1. VMoB2 (Pmc2_1): optB88-vdW (remark: doubtful: it includes the strain energy of another functional's geometry) formation energy -0.64 eV per atom
2. Mo5S6Se4 (Cm): r2SCAN+D3(BJ) formation energy -0.94 eV per atom
3. Cs2UBr6 (Fm-3m): r²SCAN (remark: doubtful: it includes the strain energy of another functional's geometry) formation energy -1.99 eV per atom
4. Sc5RhPd4 (P4/mmm): HSE06 (remark: doubtful: it includes the strain energy of another functional's geometry) formation energy -1.09 eV per atom
5. Y2LuAu5 (Amm2): LDA (remark: doubtful: it includes the strain energy of another functional's geometry) formation energy -0.87 eV per atom
6. CsRb3Gd4Se8 (R-3m): PET-OMat-S (machine-learned potential) formation energy -1.75 eV per atom
7. NiAl4 (I4/mmm): HSE06 (remark: doubtful: it includes the strain energy of another functional's geometry) formation energy -0.28 eV per atom
8. La8P8Se7S (Pm): PBEsol formation energy -1.58 eV per atom
9. La3AgO6 (P2/m): r2SCAN+D3(BJ)-ATM (remark: doubtful: it includes the strain energy of another functional's geometry) formation energy -2.90 eV per atom
10. Hg5S2Se3 (Cm): PET-MAD-S 1.6 (machine-learned potential) formation energy -0.24 eV per atom
11. MgAg2SnSe4 (I-42m): HSE06 formation energy -0.61 eV per atom
12. InGaS2 (P6_3mc), freestanding sheet, 1-layer: rev-vdW-DF2 formation energy -0.59 eV per atom
13. Ag4AlGa (P321): WC (remark: doubtful: it includes the strain energy of another functional's geometry) formation energy -0.10 eV per atom
14. Mg3AuAg2 (P4/mmm): PBEsol formation energy -0.37 eV per atom
15. FeNiSe4 (C2/m), sheet, 1 layer: HSE06 (remark: doubtful: it includes the strain energy of another functional's geometry) formation energy -0.24 eV per atom
16. Ho2Fe6BC3 (P-6m2): mBEEF (remark: doubtful: it includes the strain energy of another functional's geometry) formation energy 0.05 eV per atom
17. Pt3SO3 (R-3c): PBEsol formation energy -0.40 eV per atom
18. MgY2Au (P4/mmm): PBEsol formation energy -0.48 eV per atom
19. Au4GaSnSb2 (I4/mmm): r²SCAN formation energy -0.05 eV per atom
20. LiZrRhPb (F-43m): rMS-RPBEl (remark: doubtful: it includes the strain energy of another functional's geometry) formation energy -0.58 eV per atom
21. Sc2ZnN (Cmcm): GAM (remark: doubtful: it includes the strain energy of another functional's geometry) formation energy -0.69 eV per atom
22. BaTlSb (P6_3mc): rMS-RPBEl (remark: doubtful: it includes the strain energy of another functional's geometry) formation energy -0.69 eV per atom
23. Zr3Ti3CoS2 (P-62m): LDA formation energy -1.04 eV per atom
24. TiNb7 (I4/mmm): PET-OMAD-S (machine-learned potential) formation energy 0.01 eV per atom
25. Zr8ZnCd3O2 (P1): SevenNet-0 (machine-learned potential) (remark: doubtful: it relaxed to a cell whose proportions differ from the given one's by over 8%) formation energy -0.64 eV per atom
26. NbS2 (R3m): r²SCAN (remark: doubtful: it includes the strain energy of another functional's geometry) formation energy -1.20 eV per atom [lab value: NbS2 (phase not stated): formation enthalpy -356 kJ/mol (298.15 K)]
27. Sr4AlGa5 (Amm2): SG4 formation energy -0.41 eV per atom
28. Hf2ZnC (P63/mmc): HSE06 (remark: doubtful: it includes the strain energy of another functional's geometry) formation energy -0.61 eV per atom
29. MgLaYAl (F-43m): HSE06 (remark: doubtful: it includes the strain energy of another functional's geometry) formation energy -0.36 eV per atom
30. Hg2Zn3S4Se (I-4m2): PET-OMat-S (machine-learned potential) formation energy -0.50 eV per atom
31. Hf3RhCo2 (Cmmm): MACE-MPA-0 (machine-learned potential) formation energy -0.54 eV per atom
32. WInO4 (Pmmm): r²SCAN formation energy -1.92 eV per atom